Simulation summary

At the strained cells' stresses (r2SCAN) level, ZrBr2 (zirconium bromide) (P63/mmc, no. 194) (temperature: 900, bands: hse06, carriers: holes, doping: 19) shows a longitudinal modulus, as AMSET was given it of 46 GPa.